Computed values

Within r²SCAN+rVV10, the etch step (*Si)2(*SiH)SiH + HCl(g) → (*Si)(*SiH)SiHCl + *SiH (HCl breaking the Si-Si back bond; doped with P; P in place of a subsurface Si, two bonds from the site) on (100) silicon with a 2×1 dimer reconstruction and every dimer atom singly H-terminated (1.18 nm² supercell) (remark: a state is metallic, and so sensitive to the k-mesh) is found to have a zero-point correction to the adsorption energy before reaction of 0.03 eV.
Within r²SCAN+rVV10, the reaction O-H* + Ta(NtBu)(NEtMe)3 → O-Ta(NtBu)(NEtMe)2* + HNEtMe (first ligand exchange) on (101)-oriented alpha-cristobalite SiO2 with a silanol number of 4.9 OH/nm2 (all single silanols) (1.63 nm² surface cell) is found to have a zero-point correction to the adsorption energy before reaction of 0.00 eV and a zero-point correction to the reaction energy (from the separated reactants to the separated products) of 0.04 eV.
The reaction AlMe3 → AlMe2* + Me* (dissociative adsorption) on bare Cu2O(111) (1.24 nm² surface cell) was studied in r²SCAN+rVV10 (remark: includes a rearrangement of the surface; the reference surface relaxed to a lower form), where its zero-point correction to the adsorption energy before reaction equals 0.00 eV.
Within r²SCAN+rVV10, the reaction H2O(g) + H* → OH* + H2(g) (exchange with a surface group; the molecule's H atom bonds to the surface group's H atom, and the rest of the molecule stays on the surface) at a surface Al atom on H-covered AlN(0001) surface (three-quarters of the surface atoms H-terminated, A = 1.00 nm² per cell) is found to have a zero-point correction to the adsorption energy before reaction of 0.11 eV and a zero-point correction to the reaction energy (from the separated reactants to the separated products) of -0.09 eV.
The ligand transfer F* + TiCl4 → Cl* + TiFCl3, which hands Cl to the added Al atom (originally bonded to 5 F; already with 2 Cl in place of as many F) on α-AlF3 (01-12) surface with one additional AlF3 unit on it (surface unit cell of 1.92 nm²) was studied in r²SCAN+rVV10, where its zero-point correction to the adsorption energy before reaction equals 0.04 eV.
The ligand transfer F* + SiH4 → H* + SiH3F, which hands H to a top Li atom (originally bonded to 5 F) on LiF(100) (1.18 nm² cell) was studied in r²SCAN+rVV10, where its zero-point correction to the adsorption energy before reaction equals 0.05 eV.
Within r²SCAN+rVV10, the ligand transfer F* + AlCl3 → Cl* + AlFCl2, which hands Cl to a top Mg atom (originally bonded to 5 F) on (110)-oriented MgF2 surface (surface unit cell of 1.58 nm²) is found to have a zero-point correction to the adsorption energy before reaction of 0.04 eV.
Within r²SCAN+rVV10, the reaction O-H* + InMe3 → O-InMe2* + CH4 (first ligand exchange) on hydroxylated rutile-SnO2(110) carrying 4.7 terminal OH nm⁻² and 4.7 bridging OH nm⁻² (surface cell area 1.29 nm²) (remark: sensitive to the slab's thickness) is found to have a zero-point correction to the adsorption energy before reaction of 0.03 eV.
Within r²SCAN+rVV10, the reaction O-H* + HfCp(NMe2)3 → O-Hf(C5H5)(NMe2)2* + HNMe2 (first ligand exchange) on amorphous HfO2 with a surface OH density of 6.7 nm⁻² (1.19 nm² surface cell) (remark: includes a rearrangement of the surface; one patch of a glass that a learned potential made) is found to have a zero-point correction to the adsorption energy before reaction of 0.10 eV.
Within r²SCAN+rVV10, the reaction AlCl3 → AlCl2* + Cl* (dissociative adsorption) on clean Ge(100)-p(2×2) with buckled dimers (surface cell area 1.28 nm²) is found to have a zero-point correction to the adsorption energy before reaction of 0.03 eV and a zero-point correction to the reaction energy (from the separated reactants to the product) of 0.02 eV.
Within r²SCAN+rVV10, the reaction AlCl3(g) + H* → AlCl2* + HCl(g) (exchange with a surface group; the molecule's Cl atom bonds to the surface group's H atom, and the rest of the molecule stays on the surface) at a surface N atom on H-covered GaN(000-1) surface (three-quarters of the surface atoms H-terminated, A = 1.05 nm² per cell) is found to have a zero-point correction to the adsorption energy before reaction of 0.04 eV and a zero-point correction to the reaction energy (from the separated reactants to the separated products) of -0.14 eV.
The reaction N-SiH(NMe2)2* + NH2 → N-SiH(NMe2)(NMeCH2)* + NH3 (hydrogen abstraction by a radical; following N-H* + SiH(NMe2)3 → N-SiH(NMe2)2* + HNMe2; the grafted Si is bonded to one NH of the surface) on β-Si3N4(0001) with 6.0 NH2 and 6.0 NH per nm² (1.50 nm² cell) was studied in r²SCAN+rVV10 (remark: no other adsorption site was searched), where its zero-point correction to the adsorption energy before reaction equals 0.05 eV.
Within r²SCAN+rVV10, the etch step HF(g) → F (on 3 Ta) + H (on 3 Ta) (HF breaking its H-F bond) on bare θ-TaN(0001), Ta-terminated (surface unit cell of 0.89 nm²) (remark: its electronic state is in doubt; the surface is metastable, as it has a lower form) is found to have a zero-point correction to the adsorption energy before reaction of 0 eV and a zero-point correction to the reaction energy (from the separated reactants to the product) of 0.00 eV.
The reaction Mo(CO)6 → Mo(CO)5* + CO* (dissociative adsorption) on bare Ta(110) (1.23 nm² cell) was studied in r²SCAN+rVV10, where its zero-point correction to the adsorption energy before reaction equals -0.11 eV and its zero-point correction to the reaction energy (from the separated reactants to the product) equals -0.12 eV.
The ligand transfer F* + SiCl2(CH3)2 → Cl* + SiFCl(CH3)2, which hands Cl to a top Ga atom (originally bonded to 6 F) on GaF3(01-12) (6-fold coordinated site) (surface unit cell of 2.01 nm²) was studied in r²SCAN+rVV10, where its zero-point correction to the adsorption energy before reaction equals 0.04 eV and its zero-point correction to the reaction energy (from the separated reactants to the separated products) equals 0.00 eV.
Within r²SCAN+rVV10, the reaction N2H4 → NH2* + NH2* (dissociative adsorption) on unpassivated Al(111) surface (surface cell area 1.10 nm²) is found to have a zero-point correction to the adsorption energy before reaction of 0.07 eV and a zero-point correction to the reaction energy (from the separated reactants to the product) of -0.15 eV.